DFT results

Compound & System & Method & Remark & Result \\
\hline
amorphous SiO2 with 4.1 OH per nm² & C atom (in a molecule with no bond to the surface; bonded to O and Co; one of 6 alike) of intact adsorbed dicobalt hexacarbonyl tert-butylacetylene, coverage 0.69 per nm² & r²SCAN ΔSCF on r²SCAN+rVV10 geometries & its lab check passed, but had no case like this; one small patch, and a learned potential made the glass; the surface is metastable, as it has a lower form; less sure, as electrons probably drifted into a level that the hole pulls down & core-level C 1s binding energy (from the vacuum level of the adsorbate-free surface, calibrated to one measured line) 292.68 eV \\
bare Cu(111) & C atom (bonded to 3 H and C; one of 3 alike) of intact adsorbed tBuCOOH, coverage 1.14 per nm² & PBEsol ΔSCF on r²SCAN+rVV10 geometries & its lab check passed, but had no case like this; the hole is probably overscreened in this small cell & core-level C 1s binding energy (from the Fermi level, calibrated to one measured line) 284.99 eV \\
pristine ruthenium (0001) substrate & C atom (bonded to 2 H, N and C; C-N 1.47 Å, C-C 1.52 Å; one of 3 alike) of intact adsorbed Hf(NEtMe)4, coverage 0.63 per nm² & r²SCAN ΔSCF on r²SCAN+rVV10 geometries & its lab check passed, but had no case like this & core-level C 1s binding energy (from the Fermi level, calibrated to one measured line) 285.41 eV \\
HfO$_2$ (amorphous, 6.7 surface OH per nm²) & C atom (bonded to 2 H and 2 C) of intact adsorbed EtCOOH, coverage 0.84 per nm² & PBEsol ΔSCF on r²SCAN+rVV10 geometries & its lab check passed, but had no case like this; one small patch, and a learned potential made the glass & core-level C 1s binding energy (from the vacuum level of the adsorbate-free surface, calibrated to one measured line) 290.48 eV \\